Simulation summary

compound, space group, case, functional, remark, result
hexagonal ThPtIn, P-62m, "neutral Pt antisite on the Th site, 27-atom supercell", DFT (PBEsol), -, "near-Fermi-level density of states (DOS, window half-width ≈ 0.4 eV) 0.566 states/eV per atom"
In4AlP2Sb3, Imm2, -, PET-OMat-S (machine-learned potential), without LO-TO splitting, highest-frequency Γ mode without LO–TO splitting 331 cm-1
rhombohedral Hf8C4N, R-3m, -, BEEF-vdW, "doubtful: the average over energy may be far from the value at the Fermi level itself, and can even change the other way", "near-Fermi-level density of states (DOS, window half-width ≈ 0.4 eV) 0.359 states/eV per atom"
tetragonal LaAu2Ge2, P4/nmm, "neutral missing Ge atom (5-fold site), 30-atom host supercell, chemical potentials taken from the elemental phases", DFT (PBEsol), doubtful, defect formation enthalpy ΔHf 1.85 eV
BaSrCd2Sb2Br2, P2/m, -, DFT (PBEsol), -, calculated Eg 0.19 eV
Mg2Au3Ag3, Immm, "(010) surface, 9.6 Å film", optB88-vdW, -, work function 4.60 eV
monoclinic ordered W0.5Mo0.5Si0.5Ge1.5, Cm, "(0 1 0) surface plane, 4.9 Å thick layer", DFT (r2SCAN), -, "near-Fermi-level density of states (DOS, window half-width ≈ 0.2 eV) 0.414 states/eV per atom"
hexagonal In2AlN3, P63mc, "neutral missing N atom (next to 3 Al and 1 In), 48-atom host supercell, chemical potentials taken from the elemental phases", DFT (PBEsol), -, defect formation enthalpy ΔHf 3.38 eV
tetragonal Y4ScAg5, P4/mmm, "(1 1 0) surface plane, 5.0 Å thick layer", HSE03, -, calculated Eg 0.00 eV
La5AuSn2, Pbam, "Ge substituting for Sn, 1 in 8", BEEF-vdW, -, "near-Fermi-level density of states (DOS, window half-width ≈ 0.4 eV) 1.124 states/eV per atom"
trigonal ordered LaAgSi0.5Sn0.5, P3m1, "(11-20) surface plane, 9.3 Å thick layer", SG4, -, work function 3.35 eV
orthorhombic Zr2TiGeO8, C222, "Hf substituting for Ti, 1-in-4 replacement", BEEF-vdW, doubtful: it includes the strain energy of another functional's geometry, substitution energy -1.61 eV
V2AgO6, P-1, -, DFT (PBEsol), -, lattice parameter a 3.611 Å; lattice constant b 5.136 Å; c-axis lattice parameter 6.916 Å
trigonal PbCo2F6, P-31m, -, DFT (PBEsol), -, calculated largest spacing between adjacent energy levels near the Fermi level 0.866 eV
orthorhombic Li3CdTi4Al4Ga4, Fmm2, -, MACE-MPA-0 (machine-learned potential), -, mean atomic volume 15.7 A^3/atom
HP2-SiS2, P21/c, "Cr substituting for Si (site 2 of 3), 1 in 12", DFT (PBEsol), -, lattice parameter a 7.327 Å; lattice constant b 7.492 Å; c-axis lattice parameter 14.84 Å; mean distance between the dopant and its 4 nearest neighbours 2.178 Å; atomic volume change ΔΩ/Ω0 0.415 %
trigonal KRhSe2, P-3m1, "(10-10) surface plane, 9.9 Å thick layer", HISS+SOC, -, calculated minimum direct band gap 1.666 eV
rhombohedral Bi6O8S, R-3, -, hybrid DFT (HSE06), -, E_f -1.02 eV/atom
B2 RuAl, Pm-3m, "In substituting for Ru, 1 in 16", hybrid DFT (HSE06), doubtful: it includes the strain energy of another functional's geometry, substitution energy 0.33 eV
Ta2VO6, P-31m, "(11-20) surface, 10.3 Å film", DFT (r2SCAN), -, EA 4.09 eV
trigonal ordered Hf0.75Ti0.25Se1.25Te0.75, P3m1, -, r2SCAN+D3(BJ), -, E_f -1.27 eV/atom
Cs4TeHI, I4mm, -, HSEsol, -, calculated minimum direct band gap 2.862 eV
Pd2AsTe, -, "film, in (11-20) orientation,, thickness ≈ 8 Å, Se substituted for the outermost Te", TM, -, work function 4.96 eV
tetragonal V5Al4, I4/mmm, -, hybrid DFT (HSE06), -, "near-Fermi-level density of states (DOS, window half-width ≈ 0.4 eV) 0.389 states/eV per atom"